First-principles data

| Crystal | Functional | μ [D] |
|---|---|---|
| gaseous Al(SiHF2)(CH3)2 | ωB97X-D3(BJ) | 2.96 |